Calculated properties

| crystal | case | method | remark | result |
|---|---|---|---|---|
| zinc-blende ZnSe | Li dopant on a Zn site complexed with a Li dopant on a Zn site, charge 0, Cs symmetry, local vibrational mode: the highest of 4 | PBEsol at r2SCAN's lattice | - | harmonic vibrational frequency (64-site supercell, single k-point) 483 cm⁻¹ |
| monoclinic HfO2(001) slab confined between the (001) faces of two Ti3AlC electrodes | Hf atom (bonded to 4 O at 1.96 to 2.47 Å, 1 Cl at 2.95 Å, 1 Al at 2.99 Å and 1 Ti at 3.24 Å; bonded to the added Cl; 2.6 Å into the monoclinic HfO2(001) from the electrode's outer plane) at Cl on O's site (2.2 Å into the monoclinic HfO2(001) from the electrode's outer plane) in a stack | LAK ΔSCF on r2SCAN geometries | atoms' shifts narrowly missed their lab check; one small model of the interface; the stack's own moments are left out; a final state screened by an electron from the metal, up to 1 eV under the poorly screened one; the oxide's binding energies are probably too high | Hf 4f binding-energy shift from gaseous HfF4 (Fermi-level reference for the solid, vacuum-level reference for the gas) -8.86 eV |
| third transition state in the aqueous cleavage of the B-N bond of B(NH2)2-NHB(NH2)2 (a cluster model of boron nitride) by HF with H3O⁺ | 3 further explicit waters, etchant at 1 mol/L, its parts already together, associative path; at this point: H transfer | B3LYP-D4/C-PCM | - | B(central)–N(leaving) bond length 1.540 Å; unsigned wavenumber of the imaginary mode 666 cm⁻¹ |
| Si2H6(ads) → SiH3SiH2(ads) + H(ads) on WSi2(112) (tetragonal, Si termination, F precoverage 16.9 nm⁻²) | 1.24 nm² cell | rev-vdW-DF2 | the layer has a lower arrangement that the search missed; the surface itself rearranges; counts from the reactant's rearranged layer; the top may be too high, as its layer is in a higher form than the reactant's; may include a further rebuilding of the surface | Si-H bond length in the transition state (breaking bond) 1.88 Å; magnitude of the imaginary frequency at the transition state in the rigid-slab approximation 685 cm⁻¹; q_ads(TS), net Bader charge -0.07 e; ZPE difference between transition state and initial state -0.04 eV |